{"formula": "a-SiO2 with an OH site density of 4.1 sites/nm²", "case": "reaction O-H* + SiH3(nBu) → O-SiH2(nBu)* + H2 (SiH3(nBu) = butylsilane), 1.45 nm² cell", "xc": "rev-vdW-DF2//r²SCAN+rVV10", "remark": "r2SCAN+rVV10 missed its lab check on barriers; one patch of a glass that a learned potential made; the slab has a lower form", "energy barrier with respect to the adsorbed state [eV]": 1.49, "ETS relative to the separated reactants [eV]": 0.82}
{"formula": "Si(100)-(2×1):H,OH in which every dimer carries one OH and one H and every OH sits on the same side of the row", "case": "etch step (*Si)2(*SiH)Si(OH) + HF(g) + H2O(g) → (*Si)2(*SiH)SiF + H2O(g) + H2O(g) (HF replacing OH, with H2O as the proton's relay), 1.18 nm² cell", "xc": "ωB97M-V//r²SCAN+rVV10", "remark": "r2SCAN+rVV10 missed its lab check on barriers; a higher saddle may lie on the way", "reaction barrier with respect to the adsorbed reactant [eV]": 0.78, "transition state energy with respect to the separated reactants [eV]": -0.59, "reverse barrier height referenced to the adsorbed products [eV]": 0.53, "overall activation barrier including product desorption (maximum energy increase from any state to a subsequent one) [eV]": 1.04}